DFT results

1. tetragonal ordered Fe3Ge0.5Si0.5 (space group P4/mmm, No. 123): r²SCAN free-carrier plasma frequency 5.90 eV, rms electron group velocity at E_F 4.62 ×10⁵ m/s, λ × ρ_0 8.25 ×10⁻¹⁶ Ω m², plasma frequency along the direction where it is lowest 5.81 eV, highest plasma frequency ω_p in any direction 5.94 eV, ρλ along the most favorable axis 7.27 ×10⁻¹⁶ Ω m²
2. tetragonal Sr2AgAu3Zn4 (space group P-4m2, No. 115): r²SCAN compression modulus 71 GPa
3. monoclinic RbKSiTe2S (space group C2/m, No. 12): HSE calculated direct gap E_g^dir 2.54 eV, calculated E_g^SOC 2.42 eV, calculated SOC-corrected minimum direct gap 2.44 eV
4. triclinic C7H9ClN4O2 (space group P-1, No. 2): r2SCAN+rVV10 shifted to the HSE06 gap calculated offset of the absorption onset above the band gap 0.01 eV, lowest photon energy with direct absorption coefficient α_dir ≥ 10 μm⁻¹ 3.15 eV, absorption coefficient at 589 nm from direct transitions 0.00 per μm, limiting efficiency of a 0.5-micrometre-thick solar cell based on the direct absorption spectrum 3.5 %
5. cubic V8C7 (space group P4_332, No. 212): r²SCAN shear elastic modulus 190 GPa, tensile modulus 458 GPa, Poisson's coefficient ν 0.21, mass density 5.71 g/cm³, hydrostatic bulk modulus 262 GPa, universal anisotropy index A^U 0.03; vs experiment: density 5480 kg/m³ (cubic)
6. monoclinic Ba3Mg4Ag2 (space group C2/m, No. 12): r²SCAN V/N 33.8 Å^3/atom
7. AgPbMgCl5 (space group C2/c): r2SCAN+rVV10 E_form -1.46 eV atom⁻¹
8. cubic CaAu4Sn12 (space group Im-3, No. 204): r²SCAN E_form -0.15 eV atom⁻¹